{"formula": "(102)-oriented tetragonal AgZn2InS4 surface", "sg": "I-42m", "xc": "r²SCAN+rVV10", "E_surf [J m⁻²]": 0.62}
{"formula": "Ni3Pt4Zn", "sg": "I4/mmm", "case": "(112) surface", "xc": "DFT (r2SCAN)", "E_surf [J m⁻²]": 1.90}
{"formula": "YZnAsO", "sg": "P4/nmm", "case": "(101) surface", "xc": "DFT (r2SCAN)", "E_surf [J m⁻²]": 0.94}
{"formula": "(211)-oriented tetragonal Ti2NbGe2 surface", "sg": "P4/mbm", "xc": "DFT (r2SCAN)", "E_surf [J m⁻²]": 1.87}
{"formula": "(111)-oriented L21 Cu2HfAl surface", "xc": "DFT (r2SCAN)", "E_surf [J m⁻²]": 2.03}
{"formula": "ScMgCo4B4", "sg": "P21/m", "case": "(10-1) surface, no spin", "xc": "DFT (r2SCAN)", "E_surf [J m⁻²]": 2.17}
{"formula": "(010)-oriented orthorhombic Tm3HfN4 surface", "sg": "Cmmm", "xc": "DFT (r2SCAN)", "E_surf [J m⁻²]": 1.42}
{"formula": "(302)-oriented orthorhombic SrAg2In2 surface", "sg": "Pnma", "xc": "DFT (r2SCAN)", "E_surf [J m⁻²]": 0.76}
{"formula": "In4SnS4", "sg": "Pa-3", "case": "(210) surface", "xc": "DFT (r2SCAN)", "E_surf [J m⁻²]": 0.60}
{"formula": "LaGeSe3", "sg": "P21/c", "case": "(001) surface", "xc": "r²SCAN+rVV10", "E_surf [J m⁻²]": 0.60}
{"formula": "(110)-oriented tetragonal Ag2ZnSnTe4 surface", "sg": "I-4", "xc": "DFT (r2SCAN)", "remark": "may be polar", "E_surf [J m⁻²]": 0.35}
{"formula": "(131)-oriented orthorhombic Fe2Pt3 surface", "sg": "Fdd2", "xc": "DFT (r2SCAN)", "E_surf [J m⁻²]": 1.79}
{"formula": "NiCu4Al5", "sg": "C2/m", "case": "(11-2) surface, no spin", "xc": "DFT (r2SCAN)", "E_surf [J m⁻²]": 1.69}
{"formula": "Fe2Co", "sg": "Cmcm", "case": "(021) surface", "xc": "DFT (r2SCAN)", "E_surf [J m⁻²]": 2.85}
{"formula": "(001)-oriented monoclinic Ag2HgSiSeS3 surface", "sg": "Cm", "xc": "DFT (r2SCAN)", "E_surf [J m⁻²]": 0.30}
{"formula": "(0001)-oriented hexagonal ThTiGe3 surface", "sg": "P6_3/mmc", "xc": "DFT (r2SCAN)", "E_surf [J m⁻²]": 1.34}